DFT results

A substitutional aluminum impurity at the boron site in hexagonal VB2 (substituted fraction x = 1/16) was studied in hybrid DFT (HSE06), where its DOS within ~0.4 eV of EF equals 0.290 states/eV per atom.
The (11-20) facet of Ta2Mo2CN (No. 164) (9.3 Å slab) was studied in DFT (r2SCAN), where its specific surface energy equals 2.82 J/m².
Within PET-MAD-S 1.6 (machine-learned potential), a neutral vacancy on the tungsten sublattice (site 2 of 4) in TaW4S9Te (No. 160) (45-atom cell, μi = μi(pure element)) (remark: doubtful: it includes the strain energy of another functional's geometry) is found to have an E_f of 5.43 eV.
The (0001) surface of Mn3N2 (R-3c) (6.8 Å film) was studied in AM05, where its calculated Eg equals 0.00 eV.
The (010) surface of Au9Sn (C2/m) (8.3 Å film) was studied in DFT-PBEsol, where its calculated Eg equals 0.00 eV.
Within v2-sregTM, ordered Zr0.375Ti0.625Si (No. 6) is found to have a DOS within ~0.4 eV of EF of 0.378 states/eV per atom.
Within DFT (LDA), Ni3PtCu12 (Im-3m) (remark: doubtful: it includes the strain energy of another functional's geometry) is found to have an enthalpy of mixing ΔH_mix from the Pm-3m end members PtCu3 and NiCu3 of 10.00 meV/atom.
The (10-10) surface of GdLa2O3 (P-3m1) (9.2 Å film) was studied in HSEsol, where its calculated Eg equals 0.00 eV.
Within DFT-PBEsol, a neutral Co vacancy (site 1 of 3) in MnCo5Al4 (P4/mmm) (40-atom cell) is found to have a DOS within ~0.4 eV of EF of 0.579 states/eV per atom, a spin polarization ratio near the Fermi energy of 35.94 %, a net μ_spin per cell of 17.5 Bohr magnetons and a largest atomic spin magnetic moment of 2.614 Bohr magnetons.
Within PET-MAD-S 1.6 (machine-learned potential), ZrWSi (Pnma) is found to have a minimum optical phonon frequency ω_min at the Γ point (imaginary modes negative) of 111.9 cm⁻¹.
Within hybrid DFT (HSE06), a substitutional selenium impurity at the sulfur site (site 1 of 2) in Cs2Ni3S4 (No. 194) (substituted fraction x = 1/16) (remark: doubtful: it includes the strain energy of another functional's geometry) is found to have a substitution energy E_sub of 0.25 eV.
AuAsTe (No. 8) was studied in DFT-PBEsol, where its minimum optical phonon frequency ω_min at the Γ point (imaginary modes negative) equals 85.25 cm⁻¹.
Within DFT (LDA), Mg2NbSb3 (No. 63) is found to have a calculated Eg of 0.00 eV.
Within DFT-PBEsol, Hf2RuAl3 (No. 194) is found to have an elastic stiffness coefficient c33 of 287.5 GPa, an elastic stiffness coefficient c44 of 110.1 GPa, a Poisson's ratio νH in the Hill approximation of 0.248, an aggregate compressional wave velocity VP of 5.554 km s⁻¹, a shear sound speed (polycrystalline) of 3.217 km s⁻¹ and a θD from elastic constants of 417.3 K.
An arsenic substitutional in In (No. 139) (substituted fraction x = 1/32) was studied in DFT (r2SCAN), where its DOS within ~0.4 eV of EF equals 0.403 states/eV per atom.
Within rVV10, a sheet of TaWS4 (Pmmn) (3 layers) is found to have a workfunction of 6.01 eV.
Within DFT (r2SCAN), the (0 1 0) facet of Ba2SrSn2Sb4 (No. 12) (5.3 Å slab) is found to have a specific surface energy of 0.41 J/m².
Au3SbBi2 (No. 63) was studied in DFT (r2SCAN), where its a-axis lattice constant equals 13.68 angstrom, its cell length b equals 7.825 angstrom, its c-axis lattice parameter equals 5.592 angstrom, its calculated density equals 12.55 g/cm³, its average nearest-neighbor distance ⟨dNN⟩ equals 2.881 angstrom and its separation of the closest pair of atoms equals 2.796 angstrom.
The (0 1 0) facet of Mg3Ag2Ga9 (No. 12) (9.6 Å slab) was studied in DFT (r2SCAN), where its workfunction equals 4.43 eV.
Within v2-sregTM, CaCuO2 (Cmmm) is found to have a DOS within ~0.2 eV of EF of 0.220 states/eV per atom.
A substitutional copper impurity at the zinc site (next to 4 Ca and 4 Sr) in ordered Sr0.5Ca1.5Zn (No. 99) (substituted fraction x = 1/8) was studied in r2SCAN+D3(BJ)-ATM+SOC, where its substitution energy E_sub equals 0.59 eV.
The (1 1 0) facet of HfZrMoIr (No. 216) (9.2 Å slab) was studied in MACE-MPA-0 (machine-learned potential), where its specific surface energy equals 2.18 J/m².
The (0 1 0) facet of Mg6S5Se (No. 12) (11.1 Å slab) was studied in hybrid DFT (HSE06), where its valence band maximum below the vacuum level equals 5.67 eV.
The (1 1 0) facet of Bi3InTe6 (No. 36) (9.6 Å slab) was studied in PBEsol+D3(BJ), where its valence band maximum below the vacuum level equals 5.39 eV.